First-principles data

MoN₂ (P6₃/mmc), uniaxial [112̄0] strain of -2.4% by DFT-HSE06 => calculated band-gap energy 1.54 eV